DFT results

Compound; Symmetry; Case; Functional; Remark; Smallest-magnitude principal component of A(²⁷Al) [MHz]; Principal ²⁷Al hyperfine coupling of second-largest magnitude [MHz]; Aluminum-27 A-tensor principal value with the largest magnitude [MHz]
alpha-Al2O3; R-3c, No. 167; (N_{O}–C_{O}) defect complex, charge +1, spin 1, about C1 symmetry, nucleus: Al with 5 O at 1.84 to 2.00 Å and 1 C at 2.14 Å, 2.14 Å from the atom with the most spin; HSE06; "the ground state is unsure; the isotropic part lacks core polarization"; 50.4; 50.6; 69.9